DFT results

Q: What does rev-vdW-DF2 give for a neutral Cr-on-N antisite in Cr3N in P312 (24-atom cell)?
A: The electronic DOS in a window of about ±0.4 eV centered on the Fermi energy is 0.981 states/eV per atom.

Q: What does HSE06 give for Mo on the Ru site in B2 TiRu (1 out of 16)?
A: The electronic DOS in a window of about ±0.4 eV centered on the Fermi energy is 0.189 states/eV per atom.

Task: estimate the HSE06 result for NbTi2Te2Se4 in C2/m.
Answer: electronic DOS in a window of about ±0.4 eV centered on the Fermi energy 0.379 states/eV per atom

Q: What does PBEsol give for Ir on the Rh site (12-fold site) in Rh3CuGa4 in C2/m, #12 (1 out of 12)?
A: The electronic DOS in a window of about ±0.4 eV centered on the Fermi energy is 0.315 states/eV per atom.

Q: What does r2SCAN give for Zr8C2SO in C2/m, #12?
A: The electronic DOS in a window of about ±0.4 eV centered on the Fermi energy is 0.690 states/eV per atom and the excess enthalpy over a mechanical mixture of P2/m Zr4CO and P2/m Zr4CS is 32.22 meV atom⁻¹.

Q: What does PBEsol give for Sn3Ge4C in R3m, #160?
A: The electronic DOS in a window of about ±0.4 eV centered on the Fermi energy is 0.197 states/eV per atom and the excess enthalpy over a mechanical mixture of P-43m Sn3Ge5 and P-43m Sn3C5 is 99.79 meV atom⁻¹.

Q: What does r2SCAN give for a neutral Ar interstitial defect in Ti3N in P6_322, #182 (calculated in a cell of 24 atoms) (remark: doubtful: the average over energy may be far from the value at the Fermi level itself, and can even change the other way)?
A: The electronic DOS in a window of about ±0.4 eV centered on the Fermi energy is 0.642 states/eV per atom.

Task: estimate the HSE06 result for Zr6FeSb2 in P31m, #157.
Answer: electronic DOS in a window of about ±0.4 eV centered on the Fermi energy 0.679 states/eV per atom